First-principles data

crystal & symmetry & system & theory & remark & result \\
\hline
GaSrSi & No. 187 & - & HISS & - & density of states within about 0.4 eV of the Fermi level 0.286 states/eV per atom \\
BiSbOS2 & No. 129 & P dopant on a S site (1-fold site), 12.5% P doping & r2SCAN+D3(BJ) & doubtful & net spin moment of the cell 0.250 μB; largest spin moment on one atom 0.086 μB \\